formula & symmetry & theory & remark & energy of mixing from NaCoO2 and NaTiO2 in the R-3m structure [meV/atom] \\
\hline
Na$_{3}$TiCo$_{2}$O$_{6}$ & C2/m & SevenNet-0 (machine-learned potential) & doubtful: the cell and its end members may not have kept one structure & -179.2 \\